Calculated properties

Compound	Space group	System	Method	Remark	Result
beta-Si3N4	-	bismuth on the silicon site (BiSi), total magnetic moment 1 μB for q = 0 and 0 μB for q = -1, metastable configuration at q = 0	HSE06	it has rearranged away from the named sites; one charge is never the lowest (negative U); from an extrapolated curve; such barriers missed their lab check, and real ones can be far lower	classical hole-capture energy barrier from the crossing of the configuration-coordinate curves, initial charge -1 0.28 eV
Si	-	palladium substitutional (PdSi), total magnetic moment 0 μB for q = 0 and 1 μB for q = -1	DD-r2SCAN	the spin is unsure; the carrier changes its orbital on the way; from an extrapolated curve; such barriers missed their lab check, and real ones can be far lower	classical electron-capture energy barrier from the crossing of the configuration-coordinate curves, initial charge 0 0.05 eV
monoclinic HfO₂	-	Tc replacing Hf, μ_tot(q = 0) = 3 μB, μ_tot(q = -1) = 2 μB	HSE06	from an extrapolated curve; such barriers missed their lab check, and real ones can be far lower	classical electron-capture energy barrier from the crossing of the configuration-coordinate curves, initial charge 0 0.30 eV
GaN	-	germanium on the nitrogen site (GeN), total magnetic moment 1 μB for q = +4 and 2 μB for q = +3, metastable configuration at q = +4	HSE06	it has rearranged away from the named sites; one charge is never the lowest (negative U); the same atoms are lower as another defect; the spin is unsure; a lower electronic state was found; one vibration describes it poorly; such barriers missed their lab check, and real ones can be far lower	classical hole-capture energy barrier from the crossing of the configuration-coordinate curves, initial charge +3 0.19 eV
InP	-	iridium on the indium site (IrIn), total magnetic moment 2 μB for q = 0 and 3 μB for q = -1	DD-r2SCAN	the spin is unsure; such barriers missed their lab check, and real ones can be far lower	classical electron-capture energy barrier from the crossing of the configuration-coordinate curves, initial charge 0 0.10 eV; activation barrier for capture of an electron at charge 0, Marcus model 0.10 eV; ΔE_b for h⁺ capture (Marcus), initial charge state -1 1.20 eV
sphalerite (ZnS)	-	tin on the zinc site (SnZn), total magnetic moment 0 μB for q = +2 and 1 μB for q = +1	r2SCAN	from an extrapolated curve; such barriers missed their lab check, and real ones can be far lower	classical electron-capture energy barrier from the crossing of the configuration-coordinate curves, initial charge +2 0.43 eV
ZnGaInO4	No. 10	tin–hydrogen complex (Sn(Ga)–H(i)), cation-ordered structure, total magnetic moment 1 μB for q = +1 and 0 μB for q = 0, metastable configuration at q = +1	DD-r2SCAN	one charge is never the lowest (negative U); the pair isn't bound at some charges; one vibration describes it poorly; such barriers missed their lab check, and real ones can be far lower	classical electron-capture energy barrier from the crossing of the configuration-coordinate curves, initial charge +1 0.03 eV; activation barrier for capture of an electron at charge +1, Marcus model 0.08 eV; classical hole-capture energy barrier from the crossing of the configuration-coordinate curves, initial charge 0 0.13 eV; ΔE_b for h⁺ capture (Marcus), initial charge state 0 0.01 eV
4H-SiC	No. 186	sulfur on the carbon site (SC), at a hexagonal (h) C lattice site, total spin moment 0 μB in the +2 charge state and 1 μB in the +1 charge state	DD-r2SCAN	such barriers missed their lab check, and real ones can be far lower	classical hole-capture energy barrier from the crossing of the configuration-coordinate curves, initial charge +1 1.45 eV
ZnO	-	vacancy–hydrogen complex (V(O)–H(i)), total magnetic moment 1 μB for q = +2 and 0 μB for q = +1, metastable configuration at q = +1	DD-r2SCAN	one charge is never the lowest (negative U); the pair isn't bound at some charges; such barriers missed their lab check, and real ones can be far lower	classical electron-capture energy barrier from the crossing of the configuration-coordinate curves, initial charge +2 0.24 eV; activation barrier for capture of an electron at charge +2, Marcus model 0.13 eV; ΔE_b for h⁺ capture (Marcus), initial charge state +1 0.01 eV
α-quartz SiO2	-	interstitial copper atom (Cu(i)), total magnetic moment 1 μB for q = +2 and 0 μB for q = +1, metastable configuration at q = +1	r2SCAN	from an extrapolated curve; such barriers missed their lab check, and real ones can be far lower	classical hole-capture energy barrier from the crossing of the configuration-coordinate curves, initial charge +1 0.06 eV; ΔE_b for h⁺ capture (Marcus), initial charge state +1 0.06 eV
ordered Hf0.5Zr0.5O2	No. 7	magnesium on the hafnium site (MgHf), total magnetic moment 1 μB for q = +1 and 0 μB for q = 0, metastable configuration at q = 0	r2SCAN	the same atoms are lower as another defect; the host also self-traps holes; from an extrapolated curve; such barriers missed their lab check, and real ones can be far lower	classical hole-capture energy barrier from the crossing of the configuration-coordinate curves, initial charge 0 0.18 eV; ΔE_b for h⁺ capture (Marcus), initial charge state 0 0.21 eV
β-Ga2O3	No. 12	carbon on the oxygen site (CO), on O bonded to 3 Ga at 1.91 Å on average, magnetization 1 μB per cell at charge +3 and 0 μB per cell at charge +2, not the lowest-energy form at charge +2	HSE06	it has rearranged away from the named sites; one charge is never the lowest (negative U); the host also self-traps holes; such barriers missed their lab check, and real ones can be far lower	classical hole-capture energy barrier from the crossing of the configuration-coordinate curves, initial charge +2 0.24 eV; ΔE_b for h⁺ capture (Marcus), initial charge state +2 0.12 eV
AlN	-	antisite nitrogen on the aluminum sublattice (NAl), total magnetic moment 1 μB for q = -1 and 2 μB for q = -2	HISS	the carrier changes its orbital on the way; one vibration describes it poorly; from an extrapolated curve; such barriers missed their lab check, and real ones can be far lower	classical electron-capture energy barrier from the crossing of the configuration-coordinate curves, initial charge -1 0.29 eV; classical hole-capture energy barrier from the crossing of the configuration-coordinate curves, initial charge -2 2.30 eV
CuAu-type In0.5Ga0.5As	-	antisite arsenic on the indium sublattice (AsIn), total magnetic moment 0 μB for q = +2 and 1 μB for q = +1	HISS	such barriers missed their lab check, and real ones can be far lower	classical electron-capture energy barrier from the crossing of the configuration-coordinate curves, initial charge +2 0.04 eV; activation barrier for capture of an electron at charge +2, Marcus model 0.04 eV; classical hole-capture energy barrier from the crossing of the configuration-coordinate curves, initial charge +1 0.22 eV; ΔE_b for h⁺ capture (Marcus), initial charge state +1 0.18 eV
Si2N2O	Cmc21	vacancy of O, net spin 1 μB at charge +1 and 0 μB at charge 0	r2SCAN	one charge is never the lowest (negative U); such barriers missed their lab check, and real ones can be far lower	classical electron-capture energy barrier from the crossing of the configuration-coordinate curves, initial charge +1 1.75 eV
monoclinic ZrO2	-	aluminum on the zirconium site (AlZr), total magnetic moment 1 μB for q = 0 and 0 μB for q = -1	HSE06	the same atoms are lower as another defect; the host also self-traps holes; from an extrapolated curve; such barriers missed their lab check, and real ones can be far lower	classical hole-capture energy barrier from the crossing of the configuration-coordinate curves, initial charge -1 0.02 eV; ΔE_b for h⁺ capture (Marcus), initial charge state -1 0.02 eV